DFT results

## MgPd3Ga2 (P4/mmm)
DFT-r2SCAN results
average QTAIM charge of Mg: 1.59 e
average QTAIM charge of Pd: -0.91 e
average QTAIM charge of Ga: 0.58 e

## orthorhombic TiVB2 (Amm2)
DFT-r2SCAN results
calculated band-gap energy: 0.00 eV

## NiIr (P-6m2)
DFT-r2SCAN results
electron occupation of the 3d subshell per nickel atom: 8.7
occupied Ni 3d band center relative to the Fermi level: -2.32 eV
electron occupation of the 5d subshell per iridium atom: 7.9
occupied Ir 5d band center relative to the Fermi level: -3.72 eV

## tetragonal CaPt4In6 (I-42m)
DFT-r2SCAN results
density of states at the Fermi energy: 0.45 per eV per atom